{"compound": "C2CoLu", "space_group": "Amm2", "system": "axes labelled in order of increasing length, a to c", "method": "PBEsol + Boltzmann transport with electron-phonon scattering", "remark": "the same calculation in r2SCAN missed its lab check on Hall coefficients for a constant mean free path; so anisotropic that a polycrystal's value can lie far from the mean", "ordinary weak-field Hall coefficient at 295 K (negative if electron-like) (field along a) [×10⁻¹⁰ m³/C]": 6.11, "ordinary weak-field Hall coefficient at 295 K (negative if electron-like) (field along b) [×10⁻¹⁰ m³/C]": 0.509, "ordinary weak-field Hall coefficient at 295 K (negative if electron-like) (field along c) [×10⁻¹⁰ m³/C]": -3.65, "ordinary weak-field Hall coefficient at 295 K (negative if electron-like) (averaged over directions) [×10⁻¹⁰ m³/C]": 0.989, "phonon-limited Hall mobility at 295 K (from the means over directions) [cm²/(V s)]": 2.9}
{"compound": "B6C3Nb7", "space_group": "Cmmm", "system": "r2SCAN cell and atomic positions, with b > c > a", "method": "r2SCAN with spin–orbit coupling + Boltzmann transport with a constant relaxation time", "remark": "the same calculation in r2SCAN missed its lab check on Hall coefficients for a constant mean free path; so anisotropic that a polycrystal's value can lie far from the mean", "ordinary weak-field Hall coefficient at 295 K (negative if electron-like) (field along a) [×10⁻¹⁰ m³/C]": -9.78, "ordinary weak-field Hall coefficient at 295 K (negative if electron-like) (field along b) [×10⁻¹⁰ m³/C]": -9.39, "ordinary weak-field Hall coefficient at 295 K (negative if electron-like) (field along c) [×10⁻¹⁰ m³/C]": -5.30, "ordinary weak-field Hall coefficient at 295 K (negative if electron-like) (averaged over directions) [×10⁻¹⁰ m³/C]": -8.16}
{"compound": "TeTl", "space_group": "I4/mcm", "system": "geometry optimized at the r²SCAN level", "method": "HSE06 + Boltzmann transport with a constant relaxation time", "remark": "the same calculation in r2SCAN missed its lab check on Hall coefficients for a constant mean free path; without dispersion, so weakly bound layers or chains may lie too far apart; a component's sign depends on the scattering that is assumed; so anisotropic that a polycrystal's value can lie far from the mean", "ordinary weak-field Hall coefficient at 295 K (negative if electron-like) (field along a) [×10⁻¹⁰ m³/C]": -7.74, "ordinary weak-field Hall coefficient at 295 K (negative if electron-like) (field along c) [×10⁻¹⁰ m³/C]": 29.3, "ordinary weak-field Hall coefficient at 295 K (negative if electron-like) (averaged over directions) [×10⁻¹⁰ m³/C]": 4.62}
{"compound": "rock-salt ScP", "space_group": "Fm-3m", "system": "r2SCAN structure", "method": "r2SCAN + Boltzmann transport with a constant mean free path", "remark": "this method missed its lab check; the mean Hall coefficient's sign depends on the scattering that is assumed; the bands' parts of the mean Hall coefficient nearly cancel, so unequal scattering could change even its sign", "ordinary weak-field Hall coefficient at 295 K (negative if electron-like) [×10⁻¹⁰ m³/C]": -5.60}
{"compound": "Cu4Ge2Zr3", "space_group": "P-62m", "system": "geometry optimized at the r²SCAN level", "method": "r2SCAN + Boltzmann transport with a constant relaxation time", "remark": "this method missed its lab check on Hall coefficients for a constant mean free path", "ordinary weak-field Hall coefficient at 295 K (negative if electron-like) (field along a) [×10⁻¹⁰ m³/C]": -2.75, "ordinary weak-field Hall coefficient at 295 K (negative if electron-like) (field along c) [×10⁻¹⁰ m³/C]": -0.006, "ordinary weak-field Hall coefficient at 295 K (negative if electron-like) (averaged over directions) [×10⁻¹⁰ m³/C]": -1.84}
{"compound": "AsCdPt5", "space_group": "P4/mmm", "system": "geometry optimized at the r²SCAN level", "method": "PBEsol + Boltzmann transport with a constant mean free path", "remark": "the same calculation in r2SCAN missed its lab check", "ordinary weak-field Hall coefficient at 295 K (negative if electron-like) (field along a) [×10⁻¹⁰ m³/C]": 6.65, "ordinary weak-field Hall coefficient at 295 K (negative if electron-like) (field along c) [×10⁻¹⁰ m³/C]": 3.03, "ordinary weak-field Hall coefficient at 295 K (negative if electron-like) (averaged over directions) [×10⁻¹⁰ m³/C]": 5.44}
{"compound": "BaPd2Sb2", "space_group": "P4/nmm", "system": "geometry optimized at the r²SCAN level", "method": "PBEsol + Boltzmann transport with a constant relaxation time", "remark": "the same calculation in r2SCAN missed its lab check on Hall coefficients for a constant mean free path; so anisotropic that a polycrystal's value can lie far from the mean", "ordinary weak-field Hall coefficient at 295 K (negative if electron-like) (field along a) [×10⁻¹⁰ m³/C]": 3.52, "ordinary weak-field Hall coefficient at 295 K (negative if electron-like) (field along c) [×10⁻¹⁰ m³/C]": -1.74, "ordinary weak-field Hall coefficient at 295 K (negative if electron-like) (averaged over directions) [×10⁻¹⁰ m³/C]": 1.76}
{"compound": "Lu6Ni2Sn", "space_group": "Immm", "system": "r²SCAN geometry, a < b < c setting", "method": "r2SCAN with spin–orbit coupling + Boltzmann transport with a constant mean free path", "remark": "the same calculation in r2SCAN missed its lab check", "ordinary weak-field Hall coefficient at 295 K (negative if electron-like) (field along a) [×10⁻¹⁰ m³/C]": -4.95, "ordinary weak-field Hall coefficient at 295 K (negative if electron-like) (field along b) [×10⁻¹⁰ m³/C]": 10.3, "ordinary weak-field Hall coefficient at 295 K (negative if electron-like) (field along c) [×10⁻¹⁰ m³/C]": 0.545, "ordinary weak-field Hall coefficient at 295 K (negative if electron-like) (averaged over directions) [×10⁻¹⁰ m³/C]": 1.95}
{"compound": "Pd2Y3", "space_group": "R-3", "system": "geometry optimized at the r²SCAN level", "method": "PBEsol + Boltzmann transport with a constant relaxation time", "remark": "the same calculation in r2SCAN missed its lab check on Hall coefficients for a constant mean free path; a lower, magnetic state may exist", "ordinary weak-field Hall coefficient at 295 K (negative if electron-like) (field along a) [×10⁻¹⁰ m³/C]": -4.28, "ordinary weak-field Hall coefficient at 295 K (negative if electron-like) (field along c) [×10⁻¹⁰ m³/C]": 1.94, "ordinary weak-field Hall coefficient at 295 K (negative if electron-like) (averaged over directions) [×10⁻¹⁰ m³/C]": -2.20}
{"compound": "OTi6", "space_group": "P-31c", "system": "geometry optimized at the r²SCAN level", "method": "LAK + Boltzmann transport with a constant mean free path", "remark": "the same calculation in r2SCAN missed its lab check", "ordinary weak-field Hall coefficient at 295 K (negative if electron-like) (field along a) [×10⁻¹⁰ m³/C]": 6.00, "ordinary weak-field Hall coefficient at 295 K (negative if electron-like) (field along c) [×10⁻¹⁰ m³/C]": -4.77, "ordinary weak-field Hall coefficient at 295 K (negative if electron-like) (averaged over directions) [×10⁻¹⁰ m³/C]": 2.41}
{"compound": "LiGe", "space_group": "I41/amd", "system": "r2SCAN structure", "method": "HSE06 + Boltzmann transport with a constant relaxation time", "remark": "the same calculation in r2SCAN missed its lab check on Hall coefficients for a constant mean free path", "ordinary weak-field Hall coefficient at 295 K (negative if electron-like) (field along a) [×10⁻¹⁰ m³/C]": 8.13, "ordinary weak-field Hall coefficient at 295 K (negative if electron-like) (field along c) [×10⁻¹⁰ m³/C]": 2.48, "ordinary weak-field Hall coefficient at 295 K (negative if electron-like) (averaged over directions) [×10⁻¹⁰ m³/C]": 6.25}
{"compound": "Pt2Y", "space_group": "Fd-3m", "system": "geometry optimized at the r²SCAN level", "method": "LAK + Boltzmann transport with a constant mean free path", "remark": "the same calculation in r2SCAN missed its lab check", "ordinary weak-field Hall coefficient at 295 K (negative if electron-like) [×10⁻¹⁰ m³/C]": 2.46}
{"compound": "CoGa5Lu", "space_group": "P4/mmm", "system": "geometry optimized at the r²SCAN level", "method": "r2SCAN + Boltzmann transport with a constant relaxation time", "remark": "this method missed its lab check on Hall coefficients for a constant mean free path; the mean Hall coefficient's sign depends on the scattering that is assumed", "ordinary weak-field Hall coefficient at 295 K (negative if electron-like) (field along a) [×10⁻¹⁰ m³/C]": 0.894, "ordinary weak-field Hall coefficient at 295 K (negative if electron-like) (field along c) [×10⁻¹⁰ m³/C]": -2.74, "ordinary weak-field Hall coefficient at 295 K (negative if electron-like) (averaged over directions) [×10⁻¹⁰ m³/C]": -0.316}
{"compound": "Bi2Rh", "space_group": "P2_1/c", "system": "r2SCAN-relaxed structure, b < a < c", "method": "PBEsol + Boltzmann transport with a constant mean free path", "remark": "the same calculation in r2SCAN missed its lab check; so anisotropic that a polycrystal's value can lie far from the mean", "ordinary weak-field Hall coefficient at 295 K (negative if electron-like) (averaged over directions) [×10⁻¹⁰ m³/C]": -8.49}
{"compound": "monoclinic Ni3Ta", "system": "r²SCAN geometry, a < b < c setting", "method": "r2SCAN with spin–orbit coupling + Boltzmann transport with a constant relaxation time", "remark": "the same calculation in r2SCAN missed its lab check on Hall coefficients for a constant mean free path; the mean Hall coefficient's sign depends on the scattering that is assumed; so anisotropic that a polycrystal's value can lie far from the mean", "ordinary weak-field Hall coefficient at 295 K (negative if electron-like) (averaged over directions) [×10⁻¹⁰ m³/C]": 2.65}
{"compound": "B20 GeRh", "system": "geometry optimized at the r²SCAN level", "method": "LAK + Boltzmann transport with a constant relaxation time", "remark": "the same calculation in r2SCAN missed its lab check on Hall coefficients for a constant mean free path; the mean Hall coefficient's sign depends on the scattering that is assumed", "ordinary weak-field Hall coefficient at 295 K (negative if electron-like) [×10⁻¹⁰ m³/C]": 11.7}